rSCAN run on LaAg4Sn [No. 216], neutral V_La, 24-atom host supercell finished: density of states N(E) averaged over approximately EF ± 0.4 eV = 0.297 states/eV per atom
GGA-PBEsol run on V5Cu [No. 12], Zn_Cu, 1/4 substitution finished: density of states N(E) averaged over approximately EF ± 0.4 eV = 1.179 states/eV per atom
GGA-PBEsol run on Sc3O [No. 182], neutral C_i, 24-atom host supercell finished: density of states N(E) averaged over approximately EF ± 0.4 eV = 1.096 states/eV per atom
DFT-LDA run on V5Mn6Al [Immm], neutral Mn vacancy (next to 2 Al, 6 Mn and 6 V), 24-atom cell (remark: doubtful) finished: density of states N(E) averaged over approximately EF ± 0.4 eV = 0.776 states/eV per atom, spin polarisation near the Fermi level = -34.44 %, total spin moment ms of the cell = 4.292 μ_B, maximum local spin moment = 1.287 μ_B
r2SCAN+rVV10 run on Sc4CoZnGa2 [No. 166], neutral Zn_Co, 32-atom host supercell finished: density of states N(E) averaged over approximately EF ± 0.4 eV = 0.467 states/eV per atom, spin polarisation near the Fermi level = 4.20 %, total spin moment ms of the cell = 1.33 μ_B, maximum local spin moment = 1.656 μ_B
HSE run on dihafnium silicide [No. 140], Cd_Si, with 25% cadmium finished: density of states N(E) averaged over approximately EF ± 0.4 eV = 0.525 states/eV per atom
GGA-PBEsol run on Cu2HgSnS3Te [No. 8], Se_S (site 2 of 2), 1/12 substitution finished: density of states N(E) averaged over approximately EF ± 0.4 eV = 0.145 states/eV per atom
SCAN+rVV10 run on Sr2Pt4Si3 [No. 5], neutral V_Pt (4-fold site), 36-atom host supercell (remark: doubtful: the cells may differ in a second way, such as a distortion that only some of them made, so their differences needn't come from the stated change) finished: density of states N(E) averaged over approximately EF ± 0.4 eV = 0.431 states/eV per atom
r²SCAN run on Cr2Co3Ni3 [Fmmm] finished: density of states N(E) averaged over approximately EF ± 0.4 eV = 1.175 states/eV per atom, spin polarisation near the Fermi level = 26.12 %
r2SCAN+SOC run on La3Pd2Si2N3 [No. 139], Al_Si, 1/10 substitution finished: density of states N(E) averaged over approximately EF ± 0.4 eV = 0.319 states/eV per atom
r²SCAN run on Co6SiGe2 [No. 189], Ga_Ge, 1/6 substitution finished: density of states N(E) averaged over approximately EF ± 0.4 eV = 0.825 states/eV per atom, spin polarisation near the Fermi level = -68.44 %, total spin moment ms of the cell = 22.34 μ_B, maximum local spin moment = 1.450 μ_B
optB88-vdW run on Y4Ag3Zn [No. 123] finished: density of states N(E) averaged over approximately EF ± 0.4 eV = 0.895 states/eV per atom
HSE run on Sc2RuBi [No. 123], Hf_Sc, 1/16 substitution finished: density of states N(E) averaged over approximately EF ± 0.4 eV = 0.301 states/eV per atom
r²SCAN run on MgNi2In [No. 123], neutral V_Ni, 32-atom host supercell finished: density of states N(E) averaged over approximately EF ± 0.4 eV = 0.521 states/eV per atom
GGA-PBEsol run on SrRu2IrGa4 [No. 166], neutral Ru_Sr, 32-atom host supercell finished: density of states N(E) averaged over approximately EF ± 0.4 eV = 0.643 states/eV per atom
GGA-PBEsol run on In4Bi3 [R-3], neutral Bi-on-In antisite (site 1 of 3), 28-atom cell finished: density of states N(E) averaged over approximately EF ± 0.4 eV = 0.499 states/eV per atom
r²SCAN run on RhCo2Al4 [No. 166] finished: density of states N(E) averaged over approximately EF ± 0.4 eV = 0.566 states/eV per atom
GGA-PBEsol run on Ti4C2AsP [No. 187], neutral Ti_i, 32-atom host supercell finished: density of states N(E) averaged over approximately EF ± 0.4 eV = 0.437 states/eV per atom
r2SCAN+D3(BJ) run on Y2Ir3PtSi4 [No. 115] finished: density of states N(E) averaged over approximately EF ± 0.4 eV = 0.404 states/eV per atom
r²SCAN run on Y6RhZn5 [No. 12], Ga_Zn (next to 8 Y and 6 Zn), 1/15 substitution finished: density of states N(E) averaged over approximately EF ± 0.4 eV = 0.599 states/eV per atom
GAM run on cubic titanium trialuminide finished: density of states N(E) averaged over approximately EF ± 0.4 eV = 0.586 states/eV per atom
r²SCAN run on NbSi4C5 [No. 156], Bi_Nb, 1/7 substitution finished: density of states N(E) averaged over approximately EF ± 0.4 eV = 0.185 states/eV per atom
r2SCAN+D3(BJ) run on NbW2S3Se3 [Cm] finished: density of states N(E) averaged over approximately EF ± 0.4 eV = 0.309 states/eV per atom
MGGAC run on Hf2Ta2AlC3 [No. 194], Ga_Al, with 12.5% gallium finished: density of states N(E) averaged over approximately EF ± 0.4 eV = 0.245 states/eV per atom
GGA-PBEsol run on Ta2NbV2N5 [No. 156], Ti_V (site 1 of 2), 1/8 substitution finished: density of states N(E) averaged over approximately EF ± 0.4 eV = 0.258 states/eV per atom
rMS-RPBEl run on Pt3In8Ga [Pm-3m], neutral Ga-on-Pt antisite, 24-atom cell finished: density of states N(E) averaged over approximately EF ± 0.4 eV = 0.309 states/eV per atom
r²SCAN run on LaPtGe2 [No. 11], neutral V_Pt, 32-atom host supercell finished: density of states N(E) averaged over approximately EF ± 0.4 eV = 0.394 states/eV per atom
r²SCAN run on Sc6Al2CO [Fm-3m] finished: density of states N(E) averaged over approximately EF ± 0.4 eV = 0.446 states/eV per atom
HSE run on La6RuPt2Pd [No. 146], neutral V_Pt (next to 6 La and 1 Ru), 30-atom host supercell finished: density of states N(E) averaged over approximately EF ± 0.4 eV = 0.710 states/eV per atom
HISS run on Ti6N [No. 162], neutral V_Ti, 28-atom host supercell finished: density of states N(E) averaged over approximately EF ± 0.4 eV = 0.451 states/eV per atom
BEEF-vdW run on PdCuF6 [R-3], Au substituting for Cu, 1 in 4 (remark: doubtful: a missing or small moment may come from starting with too little spin, or none) finished: density of states N(E) averaged over approximately EF ± 0.4 eV = 0.412 states/eV per atom, spin polarisation near the Fermi level = -52.95 %, total spin moment ms of the cell = 2.619 μ_B
r²SCAN run on Y3Ru3Ga8 [No. 12], Fe_Ru (4-fold site), 1/6 substitution finished: density of states N(E) averaged over approximately EF ± 0.4 eV = 0.485 states/eV per atom, spin polarisation near the Fermi level = -2.52 %, total spin moment ms of the cell = 3.481 μ_B, maximum local spin moment = 3.029 μ_B